Calculated properties

* ZnGaInO4 [P2/m, monoclinic], In-site Hf neighboring a native O interstitial, Ga and Zn ordered in rows, charge +2, spin 1/2, on the In site with 6 O at a mean 2.19 Å, about Cs symmetry, nucleus: Ga with 5 O at 1.86 to 2.22 Å, 2.22 Å from the atom with the most spin: r2SCAN on HSE06 geometries (remark: the isotropic part lacks core polarization; in a test radical the isotropic part was over 25% off the all-electron value) isotropic ⁶⁹Ga hyperfine coupling a 0.33 MHz, axial ⁶⁹Ga hyperfine coupling b (A∥ = a + 2b) 0.39 MHz
* heavily N-doped 4H-SiC (P6_3mc) with 2.78% substitution on the C sublattice (1.3×10²¹ cm⁻³), ordered array of neutral impurities on hexagonal (h) sites, 4 nearest-neighbor Si, pure host's r2SCAN lattice, local symmetry 3m, spin-orbit coupling neglected: HSE06 on r2SCAN geometries (remark: not checked against measurements; another form is close in energy, and other methods may prefer it) dopant scattering potential for electrons (rms matrix element times cell volume, between states 0.79 Å⁻¹ apart and 0.40 eV from the band edge) 17 eV Å³
* 4H-SiC(0001), with one H on each top Si atom, after adsorbing 6.1 H per nm², removal of one surface atom as SiH4(g), 0.98 nm² surface cell: rev-vdW-DF2//r2SCAN+rVV10 (remark: not checked against measurements; a rebuilt layer, which a real surface needn't reach; an upper bound; on the hexagonally stacked one of this polytype's two terraces) removal energy (at the easiest site found, with any ligands taken from the surface) 2.53 eV
* Ag [Fm-3m], interstitial F, under 1 bar of F2, if no compound forms: PBEsol on rescaled r2SCAN geometries (remark: not checked against measurements; beyond the dilute limit, so only a formal value) log10 of the solubility in F atoms per host atom (100 °C) 4.0, log10 of the solubility in F atoms per host atom (400 °C) 0.4, log10 of the solubility in F atoms per host atom (800 °C) -1.2
* fluorinated monoclinic HfO2(-111), with 18.3 F per nm², reaction Hf(NMe2)* + 3 F* → Hf vacancy + HfF3(NMe2)(g) at a top Hf atom (originally bonded to already come out onto the surface, 6.3 Å from its site, and has 6 F), in a rebuilt form of the surface, 1.31 nm² cell: RPBE//r2SCAN+rVV10 (remark: not checked against measurements; the surface has many rebuilt forms, and lower ones may exist; the surface is metastable, as it has a lower form) desorption energy of the etch product 0.98 eV
* amorphous indium gallium oxide with an atomic In:Ga ratio of 3:1, O atom (bonded to 2 In and 1 Ga; 3.67 Å from the defect) at an O vacancy (charge 0; the missing O was bonded to 4 In; nearest metals In at 1.8 Å, In at 2.2 Å, In at 2.3 Å, In at 2.4 Å and Ga at 3.6 Å): r2SCAN (remark: not checked against measurements; a learned potential made the glass; with the core hole its sign may differ) initial-state O 1s binding-energy shift (relative to its element's mean in the defect-free film) 0.40 eV, initial-state O 1s binding-energy shift (relative to the same atom without the defect) 0.46 eV
* an isolated pair of neutral Te and Cs atoms, lowest electronic state found, relative to the separate atoms: scalar-relativistic PBE0 (remark: not checked against measurements) interaction energy (0.8 Å apart) 803.2 eV, interaction energy (0.9 Å apart) 517.2 eV, interaction energy (1 Å apart) 338.1 eV, interaction energy (1.1 Å apart) 227.6 eV, interaction energy (1.2 Å apart) 157.2 eV, interaction energy (1.3 Å apart) 110.6 eV
* ring-C6 adsorbed on Mo(321), ring-C6: a ring of bare carbon atoms: rev-vdW-DF2 shortest bond from adsorbate C to surface Mo 2.17 Å, longest C-C bond length within the adsorbate 1.51 Å
* carbon-bridged OSG (SiCOH) with bridging CH2:O = 1:3 (model Si32C16O48H32), reaction Si-O + HBr → Si-Br + H-O of one molecule with one Si-O bond, site selected for a low-energy activated complex, Si–O distance 1.63 Å, first shell of 3 O and 1 C for the attacked Si and 2 Si for the leaving O, Si–O–Si = 130°: r2SCAN+rVV10 (remark: the glass is a bond-switching model; rough, as the saddle's unstable mode wasn't resolved; the attacked bond doesn't fully break) zero-point correction to the transition-state energy (relative to the free gas and the empty glass) 0.11 eV
* Se-doped Cu Σ5 (210)[001] symmetric tilt grain boundary (fcc), one impurity atom per 0.86 nm²: r2SCAN (remark: this method missed its lab check) segregation energy from a substitutional site in bulk Cu (negative if bound) (most stable site) -0.95 eV
* monoclinic (P21/c) HfO2 with Sm on 6.25% of the cation sites and compensating vacancies on 1.56% of the O sites, stress-free, one quasi-random Hf30Sm2O63 cell: PBEsol mean static permittivity (at fixed strain) 18.2, lowest principal static permittivity (at fixed strain) 15.3, middle principal static permittivity (at fixed strain) 18.6, highest principal static permittivity (at fixed strain) 20.5
* substitutional nitrogen impurity (N_O) in amorphous In-Ga-Zn-O of composition In:Ga:Zn = 1:3:2, O site coordinated by two Ga (1.84, 2.01 Å) and two Zn (1.98, 2.16 Å) in the pristine host: DD-PBE0 (remark: a learned potential made the glass; not checked against measurements, and a related check on crystals missed; one site in one model) transition level below conduction band (+1/-1) 1.51 eV, transition level above valence band (+1/-1) 2.47 eV
* a parallel bilayer of boron phosphide on MoS2 in AbA Ca stacking, sites lettered from the bottom, anions in capitals, strained to a common lattice: rev-vdW-DF2 (remark: not checked against measurements) electrostatic potential step (vacuum above minus below) 230.9 mV, interlayer breathing mode of rigid layers 53.8 cm-1
* transition state of the gas-phase reaction Hf(CH3O)(MeCp)2(CH3) + C6H5OH → Hf(OC6H5)(CH3O)(MeCp)2 + CH4, singlet path; second reactant: a molecular model of a phenolic hydroxyl; surface modeled: an oxidised carbon mask, or a resist: ωB97X-D3(BJ) H-C distance (forming bond) 1.45 Å, H-C Mayer bond order (forming bond) 0.42
* process MoF5(SH)(g) + e⁻ → MoF4(SH)(g) + F⁺(g) + 2e⁻: B2GP-PLYP-D3(BJ)//ωB97X-D3(BJ) (remark: not checked against measurements) thermochemical threshold energy at 0 K 20.51 eV
* tetragonal P42/nmc ZrO2, on a (101) polar-phase template at -3% epitaxial strain, each phase in its own minimum-energy orientation: r2SCAN (remark: not checked against measurements) shortest edge of the pseudocubic cell 4.920 Å, middle edge of the pseudocubic cell 5.134 Å, longest edge of the pseudocubic cell 5.259 Å